Formula, Space group, Theory, Mean density of states in a window of roughly ±0.4 eV centred on EF [states/eV per atom]
trigonal SnHfS2Te2, "P3m1, no. 156", r²SCAN+rVV10, 0.252